First-principles data

We ran HSE on the (110) surface of Ag9Cu (space group P4/m) (18.0 Å film) (remark: doubtful) and found that its density of states within about 0.2 eV of the Fermi energy is 0.236 states/eV per atom.

When the (111) surface plane of Rh-Ni compound Rh3Ni (space group #221) (6.4-Å-thick slab) is calculated with HSE, the density of states within about 0.2 eV of the Fermi energy is 0.606 states/eV per atom, the spin polarization near EF is -10.49 % and the maximum local spin moment is 1.383 μB.

When Cu2Zn3 (space group Fdd2) is calculated with GGA-PBEsol, the density of states within about 0.2 eV of the Fermi energy is 0.229 states/eV per atom.

When the Y-Pt-Al compound Y2PtAl (space group #123) is calculated with r2SCAN+D3(BJ)+SOC, the density of states within about 0.2 eV of the Fermi energy is 0.362 states/eV per atom and the Fermi velocity averaged over the Fermi surface is 5.384 10⁵ m/s.